Crystal	Symmetry	System	Method	Result
MnB	Cmcm	+3% biaxial strain in the (001) plane, other dimensions held	DFT (LDA)	average DOS within approximately ±0.2 eV of the Fermi level 0.704 states/eV per atom; mean magnitude of the group velocity on the Fermi surface 2.503 10⁵ m/s; spin polarization ratio near the Fermi energy 21.28 %; max. atomic spin moment m<sub>s</sub> 1.699 μB
CTe<sub>2</sub>	P-3m1, no. 164	-	DFT (LDA)	average DOS within approximately ±0.2 eV of the Fermi level 0.623 states/eV per atom; mean magnitude of the group velocity on the Fermi surface 6.747 10⁵ m/s
Sc<sub>2</sub>FeZn<sub>4</sub>Ge<sub>2</sub>	I4/mmm, no. 139	-	DFT-r2SCAN	average DOS within approximately ±0.2 eV of the Fermi level 0.341 states/eV per atom; spin polarization ratio near the Fermi energy -8.42 %; G<sub>VRH</sub> 51.30 GPa; E<sub>VRH</sub> 129.9 GPa; stiffness matrix element C11 151.8 GPa; stiffness matrix element C12 54.03 GPa
Ti<sub>3</sub>Ru	Fm-3m, no. 225	-	TPSS	average DOS within approximately ±0.2 eV of the Fermi level 0.975 states/eV per atom; mean magnitude of the group velocity on the Fermi surface 3.394 10⁵ m/s; spin polarization ratio near the Fermi energy -12.07 %; max. atomic spin moment m<sub>s</sub> 1.151 μB